Computed values

Within r²SCAN+rVV10, C20H13NO2 (No. 4) is found to have a ΔE(VB1–VB2) of 0.00 eV.

Cm2Br5 (No. 11) was studied in r²SCAN+rVV10, where its nearest-neighbour distance d(Cm–Br) equals 2.90 Å.